Calculated properties

grain-boundary diffusion of Zn in the Σ9 (114)[1-10] symmetric tilt boundary of bcc Mo by r²SCAN (remark: this method missed its lab check) -> E_seg relative to the most stable bulk Mo site (negative = bound) -0.73 eV